| formula | symmetry | functional | V/N [A^3/atom] |
|---|---|---|---|
| hexagonal LaIr3Pt2 | P6/mmm | r2SCAN | 18.1 |